Computed values

Fe$_{2}$Pt$_{2}$Ni$_{5}$ (C2/m), (100) face, 12.0 Å thick film by r²SCAN+rVV10 → DOS within ~0.2 eV of E$_{F}$ 0.799 states/eV per atom, spin polarization around the Fermi energy -63.41 %, max. atomic spin moment m$_{s}$ 3.116 μB
V$_{2}$RhGa (I4/mmm), (100) face, 10.3 Å thick film by HSEsol → computed energy band gap 0.00 eV
Ti$_{6}$IrGe$_{2}$ (P$\bar{6}$2m) by r²SCAN+D3(BJ) → DOS within ~0.4 eV of E$_{F}$ 0.935 states/eV per atom
KP$_{2}$BiS$_{6}$ (P2$_{1}$), Br$_{\mathrm{S}}$ defect (site 2 of 6), 1 out of 24 by HSE06 → cell length a 6.741 Å, lattice constant b 7.977 Å, unit-cell parameter c 9.957 Å, average distance from the dopant site to its nearest neighbor 2.901 Å, relative change in mean atomic volume 3.164 %
ordered Hf$_{0.5}$Ti$_{0.5}$GeO$_{4}$ (Pmmm), S$_{\mathrm{O}}$ defect (next to 2 Ge and 1 Ti), 1 out of 32 by GGA-PBEsol → computed widest band gap in the vicinity of the Fermi level 1.325 eV, computed energy of the lowest unoccupied state relative to the highest occupied state 1.325 eV
Hf$_{2}$CoAu (P2$_{1}$/m), (100) face, 10.0 Å thick film by HISS → DOS within ~0.2 eV of E$_{F}$ 0.672 states/eV per atom
WMo$_{2}$Ge$_{6}$ (Immm) by r²SCAN → heat of formation -0.02 eV/atom
La4Y3ScO12 (P-1) by GGA-PBEsol → m$_{e}$* 1.81 m_0
V7Rh (I4/mmm), (100) surface, 10.4 Å film by r²SCAN → E$_{vac}$ − E$_{F}$ 4.72 eV
Ti$_{3}$C$_{2}$As (P6$_{3}$/mmc), B$_{\mathrm{C}}$ defect, 1 out of 16 by r²SCAN+D3(BJ) → DOS within ~0.4 eV of E$_{F}$ 0.416 states/eV per atom
Sc$_{2}$Zr$_{2}$N$_{3}$, (001) thin film, ~11 Å thick, indexed on the ordered crystal's axes by mBEEF → DOS within ~0.2 eV of E$_{F}$ 0.515 states/eV per atom
CoNiW2P4 (P-3m1) by PET-OMat-S (machine-learned potential) → single-crystal elastic constant C44 142.0 GPa, Voigt-Reuss-Hill Poisson ratio ν$_{VRH}$ 0.265, longitudinal sound speed in the polycrystalline material 5.928 km s⁻¹, polycrystalline shear wave velocity 3.352 km s⁻¹, Debye characteristic temperature from elastic data 467.0 K